Computed values

With harmonic transition-state theory on r²SCAN+rVV10//rev-vdW-DF2, we obtain for the TiSi(210) surface reaction Si2Cl6* → SiCl2SiCl3* + Cl* (Si-terminated slab, cell edges b < c < a) (remark: the same calculation in rev-vdW-DF2 missed its lab check on barriers; DFT didn't follow the whole path; the saddle is mainly another motion than the bond's breaking) a log10 of the forward rate constant in s⁻¹ at 200 °C of 10.5, a log10 of the forward rate constant in s⁻¹ at 300 °C of 10.8, a log10 of the forward rate constant in s⁻¹ at 400 °C of 11.0, a log10 of the reverse rate constant in s⁻¹ at 300 °C, per site at unit coverages of -4.4 and a log10 of the reaction probability per gas-surface collision at 300 °C of 0.0.
With HSE06 hybrid DFT, we obtain for wurtzite Al0.67Sc0.33N doped with Ge (6.25% of cation sites), charge-compensated by cation vacancies (2.08% of cation sites) (zero external stress, random alloy modelled by one Al28Sc16Ge3N48 SQS) a c-axis longitudinal speed of sound under open-circuit conditions of 8.50 km s⁻¹.
With LDA on r²SCAN+rVV10 geometries, we obtain for an m-Hf0.5Zr0.5O2 (111) slab in vacuum (P21/c, 5 cation layers) (layered Hf/Zr ordering, 5 adsorbed H2O per face, 49 Å² surface cell) (remark: the same calculation in r2SCAN+rVV10 missed its lab check) a surface energy γ (mean of both faces, relative to the crystal and free H2O at 0 K) of -0.95 J/m^2 and a binding energy per adsorbed H2O relative to the pristine film (negative for favorable binding) of -1.547 eV.
Calculations on H_i in a-In-Ga-O (In:Ga = 1:5) with HSE06 hybrid DFT (remark: a learned potential made the glass; the activation energy is too high, to judge by measurements) yield a sample-to-sample standard deviation of the long-range migration barrier out of the deepest site, charge state +1 of 0.15 eV.
With scalar-relativistic MP2, we obtain for an isolated system of one neutral manganese atom and one neutral technetium atom (pair energy minus the sum of the isolated-atom energies, lowest state found) (remark: not checked against measurements; less sure, as one determinant describes the pair poorly) a two-body interaction energy at 1.6 Å separation of 3.454 eV, a two-body interaction energy at 1.8 Å separation of 2.732 eV and a two-body interaction energy at 2 Å separation of 1.398 eV.
With r2SCAN meta-GGA, we obtain for monoclinic HfO2 (P2_1/c) (baddeleyite lattice, a < b < c, β = 100°, stretched along [101], other σij = 0) a true stress at 1% tensile strain of 2.51 GPa, a true stress at 2.5% tensile strain of 5.89 GPa, a true stress at 3.8% tensile strain of 7.92 GPa, a true stress at 4.4% tensile strain of 8.70 GPa, a true stress at 5% tensile strain of 9.28 GPa and a true stress at 5.6% tensile strain of 9.50 GPa.
Calculations on an In atom (bonded to 6 O; 3.40 Å from the defect) at an O vacancy holding one H (charge -1; as H on metal; the missing O was bonded to 3 Ga; nearest metals Ga at 1.9 Å, Ga at 2.4 Å, Ga at 2.5 Å, Ga at 2.7 Å and Zn at 3.4 Å) in InGaZnO4 (amorphous, quench rate = 3 K/ps) with LAK on r²SCAN geometries (remark: such values missed their lab check, which had only other elements; a learned potential made the glass; it may ionize in a larger cell; metals trap two of the electrons, and in HSE06 such forms are almost never as stable as charge +1) yield a nuclear quadrupole interaction constant C_Q(¹¹⁵In) of -212 MHz.
Calculations on the gas-phase dissociation Ni(EtCp) → Ni + EtCp with CCSD(T)//ωB97X-D3(BJ) (remark: not checked against measurements) yield a bond cleavage energy at 0 K of 3.21 eV.